Relaxed structures from a DFT study of the reaction H2O → OH* + H* (dissociative adsorption) on bare MgO(100)

They can include metastable forms and reference structures, such as a clean host or a free molecule. Learned potentials proposed many of the starting structures, and made any amorphous part.

A slab (H2Mg48O49), relaxed in r2SCAN+rVV10 with the first 32 atoms held:
99
Lattice="11.8655 0 0 0 11.8655 0 0 0 20" pbc="T T F"
O 1.464 1.476 6
O 4.431 1.476 6
O 7.397 1.476 6
O 10.364 1.476 6
Mg 2.948 2.96 6.04
Mg 5.915 2.96 6.04
Mg 8.881 2.96 6.04
Mg 11.847 2.96 6.04
O 1.464 4.442 6
O 4.431 4.442 6
O 7.397 4.442 6
O 10.364 4.442 6
Mg 2.948 5.926 6.04
Mg 5.915 5.926 6.04
Mg 8.881 5.926 6.04
Mg 11.847 5.926 6.04
O 1.464 7.408 6
O 4.431 7.408 6
O 7.397 7.408 6
O 10.364 7.408 6
Mg 2.948 8.892 6.04
Mg 5.915 8.892 6.04
Mg 8.881 8.892 6.04
Mg 11.847 8.892 6.04
O 1.464 10.375 6
O 4.431 10.375 6
O 7.397 10.375 6
O 10.364 10.375 6
Mg 2.948 11.859 6.04
Mg 5.915 11.859 6.04
Mg 8.881 11.859 6.04
Mg 11.847 11.859 6.04
Mg 1.465 1.474 8.118
Mg 4.43 1.474 8.117
Mg 7.404 1.48 8.128
Mg 10.361 1.478 8.125
O 2.947 2.959 8.119
O 5.915 2.966 8.124
O 8.879 2.964 8.142
O 11.848 2.959 8.12
Mg 1.464 4.443 8.118
Mg 4.43 4.443 8.12
Mg 7.402 4.435 8.128
Mg 10.36 4.435 8.129
O 2.948 5.926 8.121
O 5.916 5.925 8.123
O 8.876 5.924 8.123
O 11.846 5.927 8.117
Mg 1.465 7.409 8.119
Mg 4.429 7.411 8.118
Mg 7.395 7.411 8.118
Mg 10.367 7.411 8.115
O 2.947 8.892 8.119
O 5.914 8.891 8.119
O 8.882 8.89 8.117
O 11.848 8.891 8.119
Mg 1.465 10.376 8.119
Mg 4.431 10.376 8.119
Mg 7.397 10.377 8.118
Mg 10.365 10.377 8.119
O 2.948 11.857 8.119
O 5.912 11.857 8.116
O 8.883 11.855 8.118
O 11.849 11.856 8.117
O 1.469 1.475 10.238
O 4.427 1.474 10.236
O 7.386 1.465 10.216
O 10.382 1.46 10.236
Mg 5.899 2.942 10.194
Mg 2.946 2.958 10.198
Mg 11.856 2.957 10.196
O 1.466 4.443 10.239
O 4.426 4.442 10.239
O 10.374 4.456 10.242
Mg 2.944 5.926 10.2
Mg 5.896 5.942 10.198
Mg 8.893 5.946 10.178
Mg 11.851 5.926 10.194
O 1.464 7.41 10.24
O 4.428 7.413 10.24
O 7.399 7.415 10.239
O 10.365 7.412 10.237
Mg 2.948 8.894 10.2
Mg 5.915 8.898 10.199
Mg 8.88 8.896 10.197
Mg 11.847 8.893 10.199
O 1.465 10.374 10.239
O 4.431 10.376 10.238
O 7.397 10.372 10.237
O 10.364 10.371 10.238
Mg 2.949 11.858 10.199
Mg 5.916 11.858 10.197
Mg 8.878 11.852 10.201
Mg 11.85 11.856 10.199
Mg 8.917 2.908 10.303
O 7.369 4.475 10.293
H 7.884 4.014 11.853
O 8.434 3.375 12.394
H 9.112 3.902 12.826

A slab (H2Mg48O49), relaxed in r2SCAN+rVV10 with the first 32 atoms held:
99
Lattice="11.8655 0 0 0 11.8655 0 0 0 20" pbc="T T F"
O 1.464 1.476 6
O 4.431 1.476 6
O 7.397 1.476 6
O 10.364 1.476 6
Mg 2.948 2.96 6.04
Mg 5.915 2.96 6.04
Mg 8.881 2.96 6.04
Mg 11.847 2.96 6.04
O 1.464 4.442 6
O 4.431 4.442 6
O 7.397 4.442 6
O 10.364 4.442 6
Mg 2.948 5.926 6.04
Mg 5.915 5.926 6.04
Mg 8.881 5.926 6.04
Mg 11.847 5.926 6.04
O 1.464 7.408 6
O 4.431 7.408 6
O 7.397 7.408 6
O 10.364 7.408 6
Mg 2.948 8.892 6.04
Mg 5.915 8.892 6.04
Mg 8.881 8.892 6.04
Mg 11.847 8.892 6.04
O 1.464 10.375 6
O 4.431 10.375 6
O 7.397 10.375 6
O 10.364 10.375 6
Mg 2.948 11.859 6.04
Mg 5.915 11.859 6.04
Mg 8.881 11.859 6.04
Mg 11.847 11.859 6.04
Mg 1.464 1.475 8.118
Mg 4.433 1.477 8.125
Mg 7.393 1.479 8.127
Mg 10.365 1.474 8.117
O 2.947 2.959 8.12
O 5.915 2.963 8.141
O 8.88 2.965 8.124
O 11.847 2.959 8.118
Mg 1.465 4.442 8.117
Mg 4.435 4.435 8.13
Mg 7.393 4.436 8.129
Mg 10.365 4.443 8.12
O 2.948 5.927 8.118
O 5.918 5.923 8.123
O 8.879 5.925 8.123
O 11.847 5.927 8.119
Mg 1.464 7.41 8.118
Mg 4.428 7.412 8.115
Mg 7.4 7.411 8.117
Mg 10.366 7.411 8.118
O 2.947 8.892 8.118
O 5.914 8.89 8.117
O 8.882 8.891 8.119
O 11.847 8.892 8.119
Mg 1.464 10.376 8.118
Mg 4.43 10.377 8.118
Mg 7.398 10.377 8.117
Mg 10.364 10.376 8.119
O 2.946 11.857 8.117
O 5.912 11.856 8.118
O 8.884 11.857 8.115
O 11.847 11.858 8.119
O 1.461 1.476 10.238
O 4.413 1.46 10.234
O 7.41 1.464 10.216
O 10.368 1.475 10.236
Mg 8.897 2.943 10.194
Mg 2.94 2.957 10.195
Mg 11.849 2.959 10.198
O 1.463 4.442 10.238
O 10.368 4.442 10.239
O 4.421 4.456 10.246
Mg 2.943 5.927 10.194
Mg 5.903 5.947 10.178
Mg 8.897 5.941 10.199
Mg 11.85 5.925 10.199
O 1.465 7.409 10.239
O 4.43 7.413 10.237
O 7.397 7.414 10.238
O 10.366 7.412 10.24
Mg 2.948 8.894 10.198
Mg 5.914 8.897 10.197
Mg 8.88 8.897 10.199
Mg 11.848 8.894 10.2
O 1.464 10.375 10.239
O 4.431 10.371 10.238
O 7.398 10.373 10.236
O 10.364 10.375 10.239
Mg 2.946 11.856 10.199
Mg 5.916 11.852 10.2
Mg 8.879 11.858 10.197
Mg 11.847 11.859 10.199
Mg 5.882 2.904 10.298
O 7.426 4.474 10.292
H 6.886 4.016 11.859
O 6.319 3.382 12.385
H 5.591 3.907 12.732
